First-principles data

1. Cu4Y2As5 (I4/mmm, no. 139), -0.8% uniaxial strain along [110]: r2SCAN meta-GGA mean transverse strain ε_trans 0.260 %
2. Mo3W4 (I4/mmm, no. 139), +2% uniaxial strain along [110]: r2SCAN meta-GGA mean transverse strain ε_trans -0.552 %
3. AlCo8Nb2Ta (R3m, no. 160), +1% uniaxial strain along [0001]: DFT (PBEsol) mean transverse strain ε_trans -0.269 %
4. hexagonal La2O2S, -2% uniaxial strain along [1-100]: r2SCAN meta-GGA mean transverse strain ε_trans 0.639 %
5. h-W2N3, +2.4% uniaxial strain along [0001]: r2SCAN+D3(BJ) mean transverse strain ε_trans -0.045 %
6. K2CsAsO4 (I-42m, no. 121), -0.5% uniaxial strain along [110]: HSE06 hybrid DFT mean transverse strain ε_trans 0.253 %
7. wurtzite InSb, -2.4% uniaxial strain along [0001]: r2SCAN meta-GGA mean transverse strain ε_trans 0.500 %
8. Fe3CrNb2 (P63/mmc, no. 194), +1.2% uniaxial strain along [0001]: DFT (PBEsol) mean transverse strain ε_trans -0.330 %
9. In6N5As (P31m, no. 157), -1.6% uniaxial strain along [11-20]: r2SCAN meta-GGA mean transverse strain ε_trans 0.500 %
10. ZrBa2S2Te2 (I4/mmm, no. 139), -3% uniaxial strain along [001]: HSE06 hybrid DFT mean transverse strain ε_trans 0.424 %
11. AlB2-type CrB2, -0.5% uniaxial strain along [0001]: DFT (PBEsol) mean transverse strain ε_trans 0.093 %
12. ZnCd3S3Te (P3m1, no. 156), -2% uniaxial strain along [11-20]: r2SCAN meta-GGA mean transverse strain ε_trans 0.667 %
13. InAl5As3P3 (P3m1), -1.5% uniaxial strain along [11-20]: HSE06 hybrid DFT mean transverse strain ε_trans 0.370 %
14. scheelite-type WBaO4 (I41/a, no. 88), -3.6% uniaxial strain along [001]: HSE06 hybrid DFT mean transverse strain ε_trans 1.066 %
15. CaSnTeO6 (P312), +3% uniaxial strain along [1-100]: HSE06 hybrid DFT mean transverse strain ε_trans -0.981 %
16. CoAl3 (P63/mmc), +0.75% uniaxial strain along [0001]: r2SCAN meta-GGA mean transverse strain ε_trans -0.076 %
17. Ti6O (P-31m), +2% uniaxial strain along [0001]: r2SCAN meta-GGA mean transverse strain ε_trans -0.431 %
18. CuCsBr3 (I4/mmm, no. 139), +0.8% uniaxial strain along [001]: HSE06 hybrid DFT mean transverse strain ε_trans -0.099 %
19. Ga2Ni3Sc (P63/mmc, no. 194), -2% uniaxial strain along [0001]: r2SCAN meta-GGA mean transverse strain ε_trans 0.474 %
20. 1T-TiTe2 (P-3m1), +0.5% uniaxial strain along [11-20]: r2SCAN+D3(BJ) mean transverse strain ε_trans -0.136 %
21. Zn2Au2LaCd (P-3m1, no. 164), +1.5% uniaxial strain along [11-20]: r2SCAN meta-GGA mean transverse strain ε_trans -0.529 %
22. Sn2CsBr5 (I4/mcm, no. 140), -3% uniaxial strain along [110]: r2SCAN meta-GGA mean transverse strain ε_trans 0.756 %
23. tetrataenite (NiFe), -2.4% uniaxial strain along [001]: DFT (PBEsol) mean transverse strain ε_trans 0.939 %
24. Y3Au2Ag3 (P-62m), +1% uniaxial strain along [11-20]: r2SCAN meta-GGA mean transverse strain ε_trans -0.339 %